Calculated properties

Within r2SCAN+rVV10, MnTeSe (P3m1) is found to have an exfoliation energy normalised by in-plane area of 24.5 meV Å⁻², an exfoliation energy of 99 meV/atom, a Fermi-level DOS of the isolated layer of 0.33 per eV per atom, an electrostatic potential step across the monolayer of 0.72 eV and a single-layer total magnetization of 3.08 μB per formula unit.

Within r2SCAN+rVV10, In(TeO3)Br (P21/c) is found to have an exfoliation energy normalised by in-plane area of 22.9 meV Å⁻², an exfoliation energy of 47 meV/atom, a single-layer ionization energy (IE) of 7.13 eV and a depth of the monolayer conduction band minimum below the vacuum level of 3.34 eV.

InAuSe2 (P-421m) was studied in r2SCAN+rVV10, where its exfoliation energy normalised by in-plane area equals 22.4 meV Å⁻², its exfoliation energy equals 95 meV/atom and its single-layer ionization energy (IE) equals 6.39 eV.

Within r2SCAN+rVV10, BiNiHf (Pmma) is found to have an exfoliation energy normalised by in-plane area of 28.3 meV Å⁻², an exfoliation energy of 61 meV/atom, an exfoliation energy relative to a lower-energy bulk stacking of 29.5 meV Å⁻², a Fermi-level DOS of the isolated layer of 0.49 per eV per atom and a Φ_monolayer of 4.20 eV.

Within r2SCAN+rVV10, CGT (R-3) is found to have an exfoliation energy normalised by in-plane area of 18.0 meV Å⁻², an exfoliation energy of 74 meV/atom and a single-layer ionization energy (IE) of 5.18 eV.

NiNb2Se2S4 (C2/m) was studied in r2SCAN+rVV10, where its exfoliation energy normalised by in-plane area equals 20.9 meV Å⁻², its exfoliation energy equals 69 meV/atom, its Fermi-level DOS of the isolated layer equals 0.22 per eV per atom, its single-layer band overlap equals 0.39 eV and its Φ_monolayer equals 5.57 eV.

Within r2SCAN+rVV10, SnZrF6 (Cmme) is found to have an exfoliation energy normalised by in-plane area of 23.8 meV Å⁻², an exfoliation energy of 63 meV/atom and an exfoliation energy of the unrelaxed monolayer of 42.3 meV Å⁻².

aluminium sulphide (Cmc21) was studied in r2SCAN+rVV10, where its exfoliation energy normalised by in-plane area equals 17.1 meV Å⁻², its exfoliation energy equals 36 meV/atom, its single-layer ionization energy (IE) equals 7.21 eV and its depth of the monolayer conduction band minimum below the vacuum level equals 3.60 eV.

NiNbTe2 (Pmna) was studied in r2SCAN+rVV10, where its exfoliation energy normalised by in-plane area equals 24.6 meV Å⁻², its exfoliation energy equals 77 meV/atom, its Fermi-level DOS of the isolated layer equals 0.69 per eV per atom, its Φ_monolayer equals 4.57 eV and its single-layer thickness (outermost atoms, center to center) equals 4.65 angstrom.

PaCrTe4 (C2/m) was studied in r2SCAN+rVV10, where its exfoliation energy normalised by in-plane area equals 18.4 meV Å⁻², its exfoliation energy equals 87 meV/atom and its exfoliation energy relative to a lower-energy bulk stacking equals 19.0 meV Å⁻².

chromium phosphorus tetrasulfide (C2/m) was studied in r2SCAN+rVV10, where its exfoliation energy normalised by in-plane area equals 16.8 meV Å⁻², its exfoliation energy equals 55 meV/atom, its single-layer ionization energy (IE) equals 6.15 eV and its depth of the monolayer conduction band minimum below the vacuum level equals 4.74 eV.

Within r2SCAN+rVV10, PtSrBa (P3m1) is found to have an exfoliation energy normalised by in-plane area of 36.7 meV Å⁻², an exfoliation energy of 209 meV/atom, an exfoliation energy relative to a lower-energy bulk stacking of 37.4 meV Å⁻², a Fermi-level DOS of the isolated layer of 0.82 per eV per atom and an electrostatic potential step across the monolayer of 0.02 eV.